Calculated properties

amorphous In-Ga-Zn-O (In:Ga:Zn = 10:1:1), O atom (neighbours In at 2.12 Å (which has 5 O), In at 2.12 Å (4 O), In at 2.16 Å (5 O); 2.52 Å from the defect) at an O vacancy holding one H (charge +1; as H on metal; the missing O was bonded to 4 In; nearest metals In at 2.1 Å, In at 2.1 Å, In at 2.5 Å, In at 2.9 Å and Zn at 3.7 Å) by LAK ΔSCF on r²SCAN geometries (remark: not checked against measurements; a learned potential made the glass; without the cell's charged background, about 0.2 eV higher per unit of positive charge) => core-level O 1s binding-energy shift (relative to its element's mean in the defect-free film) 0.22 eV
amorphous HfO₂ film on a monolayer of WS₂, O atom (bonded to 2 Hf at 1.97 to 1.98 Å with an angle of 102°; 0.0 Å from the defect's centre; 1.2 Å into the amorphous HfO2 from the interface) at an O dangling bond (backed by two Hf) (charge -1; 1.2 Å into the amorphous HfO2 from the interface) in a stack by HSE06 ΔSCF on HSE06+D3(BJ) geometries (remark: atoms' shifts narrowly missed their lab check; one small model of the interface) => core-level O 1s binding-energy shift (relative to the mean line inside the amorphous HfO2 without the defect) -1.61 eV
hydroxylated wurtzite ZnO(0001), with 5.6 bridging OH per nm², O atom (bonded to C; 3.7 Å above the adsorbate-free surface's top heavy atom; one of 3 alike) of intact adsorbed Mo(CO)6, coverage 0.92 per nm² by PBEsol ΔSCF on r²SCAN+rVV10 geometries (remark: not checked against measurements; the slab has an unscreened polarization field; a bond of the surface opens) => core-level O 1s binding-energy shift (relative to O bonded to C in gaseous hexacarbonylmolybdenum) -3.52 eV
amorphous HfO2 on monolayer WSe2, O atom (bonded to 3 Hf at 2.09 to 2.19 Å; 3.1 Å from the defect's centre; 4.6 Å into the amorphous HfO2 from the interface) at an O vacancy (charge +2; 6.4 Å into the amorphous HfO2 from the interface) in a stack by HSE06 ΔSCF on HSE06+D3(BJ) geometries (remark: atoms' shifts narrowly missed their lab check; one small model of the interface; includes a wider rearrangement of the stack; an unsure alignment; atoms move off their sites; the defect has rebonded away from its first site) => core-level O 1s binding-energy shift (relative to the same atom without the defect) 0.74 eV